ordered Cd0.75Zn0.25S0.75Te0.25 (P3m1, no. 156) (biaxially strained by +3% in the (0001) plane) was studied in HSE06, where its calculated min. direct gap equals 0.798 eV.